Simulation summary

| crystal | symmetry | system | theory | remark | result |
|---|---|---|---|---|---|
| ZrTaN | P4/nmm | - | PBEsol + spin-orbit coupling | - | superconducting temperature at other mu star (0.10) 2.1 K; superconducting temperature at other mu star (0.16) 0.54 K |
| tetragonal lithium gallium vanadium oxide LiGaV₄O₈ | No. 82 | - | r2SCAN+U | without LO-TO splitting | highest zone-center phonon frequency 688 cm-1 |
| chalcopyrite CdSnP2 | I-42d | - | r2SCAN+rVV10 | - | mean linear thermal expansion at 300 K 4.6 ppm/K; mean linear thermal expansion from 300 to 1000 K 5.3 ppm/K; fully quasi harmonic thermal expansion at 300 K 4.7 ppm/K; mean Gruneisen parameter at 300 K 0.62; thermal pressure at 300 K 0.92 MPa/K; zero point swelling 0.40 % of volume |
| tetragonal B₂CS | No. 122 | T = 300 K | r²SCAN | - | median free path (heat carriers) 160 nm; median speed (heat carriers) 7.5 km/s; median lifetime (heat carriers) 21 ps |
| triclinic barium titanium oxide BaTi₆O₁₃ | No. 2 | - | r²SCAN | - | mean linear thermal expansion (100 K) 4.5 ppm/K; mean linear thermal expansion (200 K) 7.6 ppm/K; mean linear thermal expansion (300 K) 9.1 ppm/K; mean linear thermal expansion (400 K) 9.8 ppm/K; mean linear thermal expansion (500 K) 10.2 ppm/K; mean linear thermal expansion (700 K) 10.6 ppm/K |
| hexagonal lanthanum magnesium aluminum sulfide La₃MgAlS₇ | No. 173 | - | r²SCAN | signs depend on the cell's orientation | ions' part of the Pockels coefficient (r13) -1.93 pm/V; ions' part of the Pockels coefficient (r33) 1.08 pm/V; ions' part of the Pockels coefficient (r51) -0.23 pm/V; ions' part of the Pockels coefficient (r41) -0.08 pm/V |
| rhombohedral BaV(SO₄)₂ | No. 148 | - | r2SCAN+U | - | rms displacement along one axis at 0 K (Ba) 0.039 Å; rms displacement along one axis at 0 K (V) 0.041 Å; rms displacement along one axis at 0 K (S) 0.041 Å; rms displacement along one axis at 0 K (O) 0.061 Å |
| Li2ZrTeO6 | R3 | - | r²SCAN | signs depend on the cell's orientation | piezoelectric stress coefficient (e11) 0.14 C/m²; piezoelectric stress coefficient (e14) -0.04 C/m²; piezoelectric stress coefficient (e15) 0.16 C/m²; piezoelectric stress coefficient (e22) 0.29 C/m²; piezoelectric stress coefficient (e31) -0.84 C/m²; piezoelectric stress coefficient (e33) -0.37 C/m² |
| rhombohedral magnesium aluminum sulfide MgAl₂S₄ | No. 166 | T = 300 K | r2SCAN+rVV10 | - | frequency below which heat is carried (50%) 90 cm-1; frequency below which heat is carried (90%) 173 cm-1 |
| orthorhombic scandium aluminum selenide ScAlSe₃ | No. 40 | - | r2SCAN+rVV10 | - | energy above hull 25 meV/atom; cohesive energy 4.68 eV/atom; density 3.89 g/cm³ |
| orthorhombic cesium tin arsenide Cs₂SnAs₂ | No. 72 | - | r2SCAN+rVV10 | - | highest phonon frequency 234 cm-1 |
| Na4TeO5 | P-1 | electrons | r2SCAN + spin-orbit coupling | - | Seebeck coefficient at 300 K (doping 1e+18 per cm³) -394 μV/K; Seebeck coefficient at 300 K (doping 1e+19 per cm³) -205 μV/K; Seebeck coefficient at 300 K (doping 1e+20 per cm³) -65 μV/K |
| monoclinic BaCo₃(P₂O₇)₂ | No. 14 | T = 600 K | r2SCAN+U | - | frequency below which heat is carried in 100 nm grains (50%) 56 cm-1; frequency below which heat is carried in 100 nm grains (90%) 263 cm-1 |
| Sr6Co5O15 | C2 | at 600 K | r2SCAN+U | - | median free path (heat carriers) 2.6 nm; median speed (heat carriers) 3.0 km/s; median lifetime (heat carriers) 1.4 ps |
| tetragonal copper chromium sulfide Cu₂CrS₄ | No. 121 | - | r2SCAN and r2SCAN+rVV10 | - | largest Pockels coefficient 5.80 pm/V; largest n3r 149 pm/V; largest n3r over the permittivity along the field 17.3 pm/V |
| rhombohedral cadmium selenide CdSe | No. 160 | - | r2SCAN+rVV10 | - | vibrational free energy (50 K) 21 meV/atom; vibrational free energy (100 K) 14 meV/atom; vibrational free energy (200 K) -14 meV/atom; vibrational free energy (298 K) -53 meV/atom; vibrational free energy (600 K) -218 meV/atom; vibrational free energy (1000 K) -496 meV/atom |